Computed values

hexagonal NbTaIn2N4 [P-6m2], neutral interstitial carbon atom (C(i)), 32-atom cell / r2SCAN / density of states within about 0.4 eV of the Fermi level: 0.076 states/eV per atom
orthorhombic InZnCa [Pnma], neutral indium on the zinc site (InZn), 24-atom cell, from the pure elements / MACE-MPA-0 (machine-learned potential) / formation energy: -0.07 eV
triclinic Zn2CdMg2Te5 [P1], indium-on-zinc substitution (InZn) (site 1 of 2), 1 in 6 / PBEsol / calculated widest gap near the Fermi level: 0.840 eV / calculated gap between filled and empty levels: 0.000 eV
hexagonal GaPdLa [P-6m2], mercury-on-gallium substitution (HgGa), 1 in 12 / r2SCAN / substitution energy: 0.40 eV